Computed values

Sr3CaIr2Au2In8 [Cm] by HISS (remark: doubtful: it includes the strain energy of another functional's geometry) => ΔH_mix relative to Sr2IrAuIn4 (Amm2) and Ca2IrAuIn4 (Amm2) 0.046 meV/atom